{"compound": "MnPtNi2", "space_group": "Pmmm", "method": "DFT (PBE)", "magnetization M [μ_B/atom]": 1.22}
{"compound": "cubic MoNiSi", "space_group": "F-43m", "method": "r2SCAN meta-GGA", "magnetization M [μ_B/atom]": 0.62}
{"compound": "trigonal SnReSe4", "space_group": "P3m1", "system": "at 1.5 GPa", "method": "DFT-LDA", "magnetization M [μ_B/atom]": 0.12}
{"compound": "cubic NaV2O4", "space_group": "Fd-3m", "method": "LAK", "magnetization M [μ_B/atom]": 0.43}